Calculated properties

Ca6La6ScGa6Al6Hf6SbO48 (space group P1) by DFT-r2SCAN => volume 13 Å³/atom
Hf4TaMo7 (space group R-3m) by DFT-r2SCAN => density 11.95 g/cm³, energy above competing phases -11 meV/atom, cohesive energy 6.24 eV/atom, states at Fermi level 0.51 per eV per atom
tetragonal zinc beryllium telluride ZnBeTe2 (space group #122) by DFT-r2SCAN => volume 25 Å³/atom
orthorhombic palladium bromide PdBr2 (space group #58) by DFT-r2SCAN => bulk modulus 12 GPa
tetragonal Ba-Mg-Cd compound BaMg4Cd2 (space group #136) by DFT-r2SCAN => formation energy -0.2 eV/atom
MgAl2Zr7N11 (space group Cm) by DFT-r2SCAN => net magnetic moment 0.0 μB/atom
trigonal Au-In compound Au2In3 (space group #164) by DFT-r2SCAN => formation energy -0.2 eV/atom
orthorhombic Li-Cu compound Li3Cu (space group #62) by DFT-r2SCAN => bulk modulus 22 GPa
MoSi2-type Al2Os by DFT-HSE06 => highest vibration at Γ, without the longitudinal shift, in HSE06 478 cm⁻¹, strength of the strongest infrared line in HSE06 1787 km/mol per formula unit, strength per volume of all the infrared lines in HSE06 59.05 km/mol per Å³, share of the strongest infrared line in the strength of all, in HSE06 74 %, frequency of the strongest infrared line in HSE06 256 cm⁻¹
tetragonal V-Mn-Co-Al compound V2Mn5Co2Al3 (space group #107) by DFT-r2SCAN => net magnetic moment 0.3 μB/atom
In5SnO8 (space group F-43m) by r2SCAN+rVV10 => contrast of the reflectance between polarisations at 555 nm 0 points
monoclinic In4PH4I5 (space group #3) by r2SCAN+rVV10 => shear modulus 4 GPa, Young's modulus 11 GPa